Calculated properties

GGA-PBE gives cubic titanium arsenide (Fm-3m) a polycrystalline longitudinal elastic wave velocity vl of 5.828 km/s, a transverse wave speed cT in a polycrystalline solid of 3.240 km/s and a Debye characteristic temperature from elastic data of 413.9 K.
r²SCAN predicts that alpha-Zr (P63/mmc) has a lowest optical-branch frequency at the BZ center (negative for an imaginary mode) of 88.29 cm-1.
PBE+D3(BJ) gives trigonal HfS₂Se₂Sn (P3m1) a computed Eg of 0.6 eV.
GGA-PBEsol gives CdHgZnTe3 (Imm2) (+3% biaxial strain in the (001) plane) a V/N of 33 A^3/atom.
PBEsol+D3 predicts that trigonal GaIn₃S₄ (P3m1) has a harmonic mean of the directional hole effective masses of 0.271 m_0.
GGA-PBE predicts that CaCu5-type LaNi5 (P6/mmm) (+1.6% biaxial strain in the (0001) plane, other dimensions held) has a computed Eg of 0.0 eV. Experiment gives unstrained LaNi5 (Haucke compound, P6/mmm) a band gap of 0 eV (a metal, no gap).
r²SCAN predicts that 3R graphite (carbon) has a computed Eg of 0.0 eV. Experimentally, C (diamond, Fd-3m) has a band gap of 5.45 eV.
MACE-MPA-0 (machine-learned potential) predicts that Sn9Ge3O16 (C222) (remark: without LO-TO splitting) has a highest phonon wavenumber at q = 0 (without LO–TO splitting) of 546 cm-1.
HSE06 gives α-quartz silica (P3₂21) ((0001) biaxial strain, ε = +1.6%) (remark: doubtful: it includes the strain energy of another functional's geometry) an E_strained − E_unstrained of -5.221 meV/atom.
GGA-PBE gives Y2ScInN4 (R3m) (-3.6% biaxial strain in the (0001) plane) a V/N of 13 A^3/atom.
LDA gives tetragonal Hg₂Se₄Sn (I-4) ((001) biaxial strain, ε∥ = -3%, ε⊥ = 0) an E_strained − E_unstrained of 15.56 meV/atom and a mean in-plane normal stress in the tension-positive convention of -3.333 GPa.
GGA-PBE predicts that monoclinic AsGaIn₄P₄ (Cm) ((001) biaxial strain, ε∥ = +2%, ε⊥ = 0) (remark: doubtful: the gap is so narrow that the bands may be inverted) has a harmonic mean of the directional hole effective masses of 0.073 m_0.